DFT results

DFT-PBEsol gives tetragonal CsCuCoS₂ [I-4m2] (+1.5% uniaxial strain along [001]) an average strain perpendicular to the loading direction of -0.342 %. DFT-r2SCAN predicts that tetragonal Rb₂VBr₅ [I4mm] (-1.6% uniaxial strain along [001]) has an average strain perpendicular to the loading direction of 0.618 %. DFT-r2SCAN predicts that tetragonal Ta₂Ir [I4/mmm] (+2% uniaxial strain along [001]) has an average strain perpendicular to the loading direction of -0.744 %. DFT-r2SCAN predicts that tetragonal Sr₄Zr₃O₁₀ [I4/mmm] (-1% uniaxial strain along [110]) has an average strain perpendicular to the loading direction of 0.286 %. DFT-PBEsol gives BaAlGeH [P3m1] (+1.5% uniaxial strain along [0001]) an average strain perpendicular to the loading direction of -0.236 %. DFT-r2SCAN predicts that Sc3As2Se [P-3m1] (+1% uniaxial strain along [11-20]) has an average strain perpendicular to the loading direction of -0.241 %. DFT-r2SCAN predicts that hexagonal molybdenum mononitride [P6₃/mmc] (+2.4% uniaxial strain along [1-100]) has an average strain perpendicular to the loading direction of -0.548 %. DFT-r2SCAN predicts that rhombohedral Tl₄SnSe₈ [R3m] (-2.25% uniaxial strain along [0001]) has an average strain perpendicular to the loading direction of 0.692 %. DFT-PBEsol gives rhombohedral Zr₄CrN₅ [R-3m] (+3.6% uniaxial strain along [0001]) an average strain perpendicular to the loading direction of -0.926 %. DFT-PBEsol gives Ni8Zn [I4/mmm] (-1% uniaxial strain along [110]) an average strain perpendicular to the loading direction of 0.387 %. DFT-r2SCAN gives rhombohedral Hg₄SrAs₂ [R-3m] (-0.8% uniaxial strain along [11-20]) an average strain perpendicular to the loading direction of 0.356 %. DFT-r2SCAN predicts that Ti2Ni4ZnAl [P-3m1] (-3.6% uniaxial strain along [1-100]) has an average strain perpendicular to the loading direction of 1.254 %. DFT-r2SCAN predicts that rhombohedral In₄AlN₄As [R3m] (-2.4% uniaxial strain along [0001]) has an average strain perpendicular to the loading direction of 0.652 %. DFT-r2SCAN gives trigonal Ti₆O [P-31m] (+1% uniaxial strain along [0001]) an average strain perpendicular to the loading direction of -0.219 %. DFT-HSE06 gives LiBSe2 [I-42d] (-1% uniaxial strain along [001]) an average strain perpendicular to the loading direction of 0.367 %. DFT-r2SCAN gives CaAuAs [P-6m2] (-1.2% uniaxial strain along [1-100]) an average strain perpendicular to the loading direction of 0.428 %.